At the PBE0-D3(BJ) level, gaseous SiI(CH3)3 shows a C-H distance of 1.09 Å, a Si-C distance of 1.86 Å and a Si-I distance of 2.48 Å.
According to r2SCAN+rVV10, an interstitial H atom in hexagonal BN has a Bader charge of the H atom (defect charge +1) of 0.43 e and a Bader charge of the H atom (defect charge -1) of -0.67 e.
At the r2SCAN level, an H atom (neighbours Ga at 1.53 Å (which has 3 O); nearest O at 2.36 and 2.53 Å) at an O vacancy holding one H (charge -1; as H on metal; the missing O was bonded to 2 In and 1 Ga; nearest metals In at 1.6 Å, In at 2.0 Å, In at 2.9 Å, In at 3.5 Å and Ga at 3.5 Å) in amorphous InGaZnO4 with a low mass density of 5.24 g cm⁻³ (remark: such values missed their lab check, which had only other elements; a learned potential made the glass; metals trap two of the electrons, and in HSE06 such forms are almost never as stable as charge +1) shows a quadrupole coupling C_Q of ²H of 0.086 MHz and a field-gradient asymmetry η of 0.09.
According to r2SCAN+rVV10, a pseudomorphic Ag film on Os(0001) (remark: this method missed its lab check on wetting) has an energy per atom to add monolayer 1 from the unstrained bulk metal (negative if it wets) of -0.29 eV, an energy per atom to add monolayer 2 from the unstrained bulk metal of 0.00 eV, an energy per atom to add monolayer 3 from the unstrained bulk metal of 0.07 eV, a change in surface energy from the first monolayer, against the bulk metal of -0.73 J/m², a binding energy per atom of the first monolayer against free atoms (positive if bound) of 3.47 eV and an energy per atom to bury the first monolayer under the substrate's top layer of 1.73 eV.
According to r2SCAN, the (211) surface of NbC [Fm-3m] (15.6 Å slab, relaxed in the 1×1 cell, a cut that shares one atomic plane's atoms between the two sides, with C outermost on one side and Nb on the other, on the side cut with C outermost, for the C atom 1.29 Å below the outermost atom) (remark: may depend on the slab's thickness; r2SCAN probably overstates the clean faces' magnetism) has an outward displacement from the bulk site of 0.18 Å, a lateral displacement from the bulk site of 0.17 Å, a Bader charge of -1.68 e and a shortest C-Nb distance of 2.135 Å.
According to transition-state theory on r2SCAN+rVV10, the reaction Si-O + HF → Si-F + H-O of one molecule with one Si-O bond in borosilicate glass (Si30B8O72 model, Si:B = 15:4) (one representative site, d(Si–O) = 1.63 Å, ∠Si–O–Si = 124°, attacked Si bound to 4 O, leaving O to 2 Si) (remark: not checked against measurements; the glass is a bond-switching model; the highest of 2 saddles; no tunnelling or back reaction) has a log10 of the prefactor in s⁻¹ (including the zero-point term, 25 °C) of 12.8, a log10 of the rate constant in s⁻¹ (once the molecule is beside the bond, 400 °C) of 2.0, a log10 of the rate per bond in s⁻¹ (in equilibrium with the gas at 1 bar, 400 °C) of -1.7, a log10 of the prefactor in s⁻¹ (including the zero-point term, 400 °C) of 12.2, a log10 of the rate constant in s⁻¹ (once the molecule is beside the bond, 900 °C) of 6.1 and a log10 of the rate per bond in s⁻¹ (in equilibrium with the gas at 1 bar, 900 °C) of 1.4.
At the r2SCAN+rVV10 level, a Cl atom (in Cl2In; bonded to In) of reacted InCl3 (split into Cl2In (on Co and Si) and Cl (on Co and Si)) on (111)-oriented CoSi2 with a bare surface ending in the atomic planes Si, Co, Si (areal coverage of 0.91 per square nanometer) (remark: other products may be lower) shows a bond length Cl-In of 2.30 Å and a height above the adsorbate-free surface's top heavy atom of 4.1 Å.
According to r2SCAN, an interstitial Cl atom in cubic diamond (C) has a Bader charge of the Cl atom (defect charge +1) of -0.17 e, a Bader charge of the Cl atom (defect charge 0) of -0.16 e and a Bader charge of the Cl atom (defect charge -1) of -0.22 e.